formula & symmetry & theory & remark & energy of formation [eV/atom] \\
\hline
tetragonal Mn5Pt2PdNi2 & P4/mmm & PBEsol & - & -0.09 \\
rhombohedral Cs2LuScTe4 & R-3m & PBEsol & - & -1.28 \\
tetragonal ordered PbS0.25Se0.5Te0.25 & I-4m2 & PBEsol & - & -0.46 \\
orthorhombic Ti5TaFe6 & Immm & r2SCAN & doubtful: it includes the strain energy of another functional's geometry & -0.19 \\
trigonal LiAlW2O8 & P-3m1 & HSE06 & - & -2.34 \\
orthorhombic ScAlGe & Cmcm & r2SCAN+rVV10 & - & -0.67 \\
tetragonal Ba2PdLi3Ga4 & P-4m2 & PET-OMat-S (machine-learned potential) & - & -0.33 \\
trigonal ordered Ta0.5Nb0.5Co2 & P-3m1 & AM05 & doubtful & -0.22 \\
Cu2SiS2Te & Imm2 & r2SCAN & - & -0.40 \\
cubic Sc2PdAg & Fm-3m & PET-OMat-S (machine-learned potential) & - & -0.58 \\
CoNi3Au2Sn8 & Pm & GAM & doubtful: it includes the strain energy of another functional's geometry & -0.05 \\
rhombohedral MgHfO3 & R-3 & MACE-MPA-0 (machine-learned potential) & - & -3.33 \\
trigonal Ni2CoAl3 & P3m1 & mBEEF & - & -0.26 \\
tetragonal SrCuMnGe2 & I-4m2 & PBEsol & - & -0.33 \\
tetragonal Cs2TaBr4I2 & I4/mmm & r2SCAN-L & doubtful: it includes the strain energy of another functional's geometry & -1.48 \\
monoclinic Sr2ZrSnO6 & C2/m & PBEsol & - & -2.86 \\
orthorhombic Zn6Te5S & I222 & PBEsol & - & -0.31 \\
cubic YNi4Cd & F-43m & r2SCAN & - & -0.33 \\
stillwellite-type SrBPO5 & - & mBEEF & - & -3.00 \\
hexagonal LaAuGa & P63/mmc & PBEsol & - & -0.78 \\
cubic CoPtAs & F-43m & WC & - & -0.08 \\
orthorhombic Zr3CuAs & Cmcm & PET-MAD-S 1.6 (machine-learned potential) & - & -0.49 \\
CuSn2As3 & Cc & HSE06 & doubtful: it includes the strain energy of another functional's geometry & -0.12 \\
orthorhombic YTiNi & Pnma & r2SCAN+rVV10 & - & -0.25 \\